DFT results

Sc2LiGa (space group I4/mmm) / DFT-r2SCAN / average DOS within approximately ±0.4 eV of the Fermi level: 0.746 states/eV per atom / Γ-point frequency of the computational cell's topmost phonon branch: 371.7 1/cm
Nb2NiPt3 (space group C2) / DFT-r2SCAN / average DOS within approximately ±0.4 eV of the Fermi level: 0.607 states/eV per atom / G_Hill: 99.78 GPa / Young's modulus (Voigt–Reuss–Hill average): 264.3 GPa / Γ-point frequency of the computational cell's topmost phonon branch: 260.0 1/cm / isotropic Poisson ratio (VRH): 0.324 / polycrystalline P-wave velocity: 5.036 km s⁻¹
In2Al4N5P (space group P3m1) / DFT-r2SCAN / average DOS within approximately ±0.4 eV of the Fermi level: 0.042 states/eV per atom
Ta3W6NbNi2 (space group Immm) / DFT (LDA) / average DOS within approximately ±0.4 eV of the Fermi level: 0.836 states/eV per atom